With DFT-HSE06, we obtain for Fe2 Mn3 Ni1 in P3m1 a net spin moment of 3.23 μ_B/atom. With DFT-PBEsol, we obtain for Co3 Nb1 Ru1 Ta1 in R3m (+1.6% equibiaxial strain in (11-20)) an atomic volume of 13.2 Å3/atom. With DFT-r2SCAN, we obtain for NbWMo in C2/m (at 16 GPa) a lattice parameter along the a axis of 9.424 Å, a b of 4.442 Å, a c-axis lattice parameter of 5.457 Å, a crystal density of 13.27 g cm⁻³, a mean nearest-neighbor separation of 2.708 Å and a d_min(Mo–first shell) of 2.701 Å. Calculations on Nb8CuNi3Ag12 in R-3m with PET-OMat-S (machine-learned potential) yield an elastic tensor component C44 of 43.61 GPa, a Voigt-Reuss-Hill Poisson ratio ν_VRH of 0.349, a vL (polycrystal) of 4.366 km/s, a polycrystalline transverse sound velocity of 2.101 km/s and a θD from the mean sound velocity of 273.6 K. With DFT-r2SCAN, we obtain for ordered Sr0.5Ca0.5RuO3 in P4/mmm (lattice fixed to that of SrCaSn2O6) a net spin moment of 0.45 μ_B/atom. Calculations on Ag1 Ca1 Se2 in P4/mmm with SevenNet-l3i5 (machine-learned potential) yield a wavenumber of the lowest-lying optical phonon at the Brillouin zone centre (negative if imaginary) of 42.89 1/cm. Calculations on ordered In0.875Al0.125Sb in Amm2 (uniaxially strained by -2% along [010]) with r²SCAN0 yield an atomic volume of 33.3 Å3/atom. With DFT (LDA), we obtain for ordered Cd0.125Hg0.375Zn0.5S in P3m1 an atomic volume of 21.5 Å3/atom. Calculations on Fe2 Ga2 Hf2 Ir1 Rh1 in P-4m2 with DFT-r2SCAN yield an atomic volume of 14.4 Å3/atom. Calculations on Ba1 Mn1 P2 V1 in I-4m2 with DFT-PBEsol (remark: doubtful) yield a net spin moment of 0.27 μ_B/atom. Calculations on Ag1 Ni1 S2 in P6_3/mmc (+0.75% equibiaxial strain in (0001)) with DFT-r2SCAN yield a perpendicular strain ε⊥ along the (0001) normal of -0.320 %. With DFT-r2SCAN, we obtain for Au1 Br6 Cu1 in R-3 (-3% equibiaxial strain in (0001)) a perpendicular strain ε⊥ along the (0001) normal of 2.720 %.